compound  symmetry  case  functional  remark  result
alpha-Al2O3  R-3c  Ga on Al's site next to La on Al's site, charge +2, spin 1, about C1 symmetry, nucleus: O with 3 Al at 1.86 to 1.95 Å, 1 O at 2.11 Å and 1 La at 2.23 Å, 5.31 Å from the atom with the most spin  HSE  -  p-projected spin magnetization within the atom's PAW sphere 0.292 electrons
non-crystalline InGaZnO4 formed by cooling at 270 kelvin per picosecond  -  H atom (neighbours Ga at 1.66 Å (which has 2 O), In at 2.06 Å (4 O); nearest O at 2.54 and 2.75 Å) at an O vacancy holding one H (charge 0; as H on metal; the missing O was bonded to 1 In, 1 Ga and 1 Zn; nearest metals Ga at 1.3 Å, Zn at 2.2 Å, In at 2.3 Å, In at 3.1 Å and Ga at 3.5 Å)  r²SCAN  a learned potential made the glass; it may ionize in a larger cell; this form is never the stable one in HSE06  site-projected s spin magnetisation (PAW sphere) 0.055 electrons
GaP  F-43m, no. 216  Zn_Ga at the Ga core of the Lomer edge dislocation, Burgers vector 1/2⟨110⟩, line along ⟨110⟩, glide plane (001), core structure: 5/7 ring, one defect per 15.4 Å of line  r²SCAN  the crystal between the cell's cores is strongly sheared  nearest-neighbor distance of Zn at the dislocation core, charge state -1 2.32 Å; Löwdin atomic charge of Zn at the dislocation core (defect charge state -1) 1.28 e; core-centre distance of the minimum-energy site, charge -1 8.8 Å; Voronoi excess volume, before segregation, of its most favourable core site at charge -1 1.3 %
F-terminated amorphous SiO2 (4.1 F nm⁻²)  -  C atom (bonded to 2 H and 2 C) of intact adsorbed (3-aminopropyl)triethoxysilane, coverage 0.69 per nm²  r²SCAN ΔSCF on r²SCAN+rVV10 geometries  its lab check passed, but had no case like this; one small patch, and a learned potential made the glass; the surface is metastable, as it has a lower form  C 1s binding energy (referenced to the vacuum level of the adsorbate-free surface, calibrated to one measured line) 290.72 eV
Ga3AlP4  P-43m, no. 215  Hf substitutional on Ga, an ordered alloy  r²SCAN  -  shortest Hf–P bond length, q = 0 2.50 Å; off-center distance of the Hf dopant, charge state 0 0.02 Å
Ti5Si3  P63/mcm  C trapped at a vacancy of Si, C next to 6 Ti, including the vacancy's formation, C taken from CH4 with release of H2, removed Si referred to the pure element  RPBE on rescaled r²SCAN geometries  not checked against measurements  solution energy without ZPE correction 3.14 eV; heat of solution with the ZPE correction calculated in r2SCAN 2.59 eV
Ru(CO) adsorbed on Ru/Si-terminated CsCl-type RuSi(110) precovered with 8.2 SiCl per nm²  -  0.97 nm² cell  rev-vdW-DF2  the layer rearranges into a higher form than its reference, and a lower one may exist; the layer has a lower arrangement that the search missed; the search may have missed a lower arrangement of the layer; the layer is metastable  net atoms-in-molecules (AIM) charge of the adsorbate -0.71 e; ΔWF on adsorption 0.41 eV; highest harmonic wavenumber of the adsorbate 2022 cm^-1
the gas-phase protolysis TiBr3F + HF → TiBr2F2 + HBr  -  -  CCSD(T)//ωB97X-D3(BJ)  the same calculation in ωB97M-V missed its lab check on activation energies; its basis overbinds saddles with such heavy atoms, so the barrier is probably too low  singlet TS enthalpy relative to isolated reactants (T = 298 K) 37.0 kJ/mol